{"compound": "lone rhodium adatom at an A step on Rh(111) whose edge has silver in every second site", "method": "transition-state theory on PBEsol", "remark": "the same calculation in r2SCAN+rVV10 missed its lab check on barriers; the adatom is metastable, as it's lower once it enters or rearranges the surface; the added element's arrangement is assumed; the prefactor is assumed, and may be tenfold off", "rate constant k(25 °C) per path for descent of the step by the exchange mechanism [s⁻¹]": 730000, "rate constant k(100 °C) per path for descent of the step by the exchange mechanism [s⁻¹]": 1.5e+07, "rate constant k(250 °C) per path for descent of the step by the exchange mechanism [s⁻¹]": 4.7e+08, "rate constant k(400 °C) per path for descent of the step by the exchange mechanism [s⁻¹]": 3.2e+09}
{"compound": "a single Cu adatom at an A step (with a square microfacet) of fcc Co(111)", "method": "transition-state theory on r2SCAN+rVV10 with RPBE's prefactor", "remark": "this method missed its lab check on barriers; the prefactor is assumed, and may be tenfold off", "rate constant k(25 °C) per path for descent of the step by the exchange mechanism [s⁻¹]": 15000, "rate constant k(100 °C) per path for descent of the step by the exchange mechanism [s⁻¹]": 610000, "rate constant k(250 °C) per path for descent of the step by the exchange mechanism [s⁻¹]": 4.2e+07, "rate constant k(400 °C) per path for descent of the step by the exchange mechanism [s⁻¹]": 4.4e+08}
{"compound": "single Al adatom at a square-microfacet (A-type) step on the Pt(111) surface", "method": "transition-state theory on r2SCAN+rVV10 with PBEsol's prefactor", "remark": "this method missed its lab check on barriers; the slab's magnetism may be an artefact; the prefactor is assumed, and may be tenfold off", "rate constant k(25 °C) per path for descent of the step by the exchange mechanism [s⁻¹]": 3.1e+08, "rate constant k(100 °C) per path for descent of the step by the exchange mechanism [s⁻¹]": 2.1e+09, "rate constant k(250 °C) per path for descent of the step by the exchange mechanism [s⁻¹]": 1.9e+10, "rate constant k(400 °C) per path for descent of the step by the exchange mechanism [s⁻¹]": 6.4e+10}
{"compound": "adsorbed Co monomer at a type-B step (triangular microfacet) on Cu(111)", "method": "transition-state theory on PBEsol with r2SCAN+rVV10's prefactor", "remark": "the same calculation in r2SCAN+rVV10 missed its lab check on barriers; the prefactor is assumed, and may be tenfold off; only a scale, as the barrier is under 3 kT", "rate constant k(100 °C) per path for descent of the step by the exchange mechanism [s⁻¹]": 1.1e+11, "rate constant k(250 °C) per path for descent of the step by the exchange mechanism [s⁻¹]": 2.6e+11, "rate constant k(400 °C) per path for descent of the step by the exchange mechanism [s⁻¹]": 4.1e+11}
{"compound": "Mo/Mo(110), single adatom at a close-packed step with alternating Mo and Ni edge atoms", "method": "transition-state theory on PBEsol", "remark": "the same calculation in r2SCAN+rVV10 missed its lab check on barriers; the adatom is metastable, as it's lower once it enters or rearranges the surface; the added element's arrangement is assumed; the prefactor is assumed, and may be tenfold off", "rate constant k(25 °C) per path for descent of the step by the exchange mechanism [s⁻¹]": 1.8e+09, "rate constant k(100 °C) per path for descent of the step by the exchange mechanism [s⁻¹]": 7.4e+09, "rate constant k(250 °C) per path for descent of the step by the exchange mechanism [s⁻¹]": 3.8e+10, "rate constant k(400 °C) per path for descent of the step by the exchange mechanism [s⁻¹]": 9.2e+10}
{"compound": "Ru adatom on Ru(0001) at a B step with a triangular microfacet and Mn at every third edge site", "method": "transition-state theory on RPBE with PBEsol's prefactor", "remark": "the same calculation in r2SCAN+rVV10 missed its lab check on barriers; functionals disagree on its spin; the added element's arrangement is assumed; the prefactor is assumed, and may be tenfold off", "rate constant k(25 °C) per path for descent of the step by the exchange mechanism [s⁻¹]": 1.3e+08, "rate constant k(100 °C) per path for descent of the step by the exchange mechanism [s⁻¹]": 1e+09, "rate constant k(250 °C) per path for descent of the step by the exchange mechanism [s⁻¹]": 1.1e+10, "rate constant k(400 °C) per path for descent of the step by the exchange mechanism [s⁻¹]": 3.9e+10}
{"compound": "lone iridium adatom at an A step on Ir(111) whose edge has tungsten in every second site", "method": "transition-state theory on r2SCAN+rVV10", "remark": "this method missed its lab check on barriers; the added element's arrangement is assumed; the prefactor is assumed, and may be tenfold off", "rate constant k(25 °C) per path for descent of the step by the exchange mechanism [s⁻¹]": 61000, "rate constant k(100 °C) per path for descent of the step by the exchange mechanism [s⁻¹]": 2.1e+06, "rate constant k(250 °C) per path for descent of the step by the exchange mechanism [s⁻¹]": 1.2e+08, "rate constant k(400 °C) per path for descent of the step by the exchange mechanism [s⁻¹]": 1.1e+09}
{"compound": "a single Au adatom at an A step (with a square microfacet) of Al(111)", "method": "transition-state theory on PBEsol with r2SCAN+rVV10's prefactor", "remark": "the same calculation in r2SCAN+rVV10 missed its lab check on barriers; the prefactor is assumed, and may be tenfold off; only a scale, as the barrier is under 3 kT", "rate constant k(25 °C) per path for descent of the step by the exchange mechanism [s⁻¹]": 1.3e+12, "rate constant k(100 °C) per path for descent of the step by the exchange mechanism [s⁻¹]": 1.3e+12, "rate constant k(250 °C) per path for descent of the step by the exchange mechanism [s⁻¹]": 1.3e+12, "rate constant k(400 °C) per path for descent of the step by the exchange mechanism [s⁻¹]": 1.3e+12}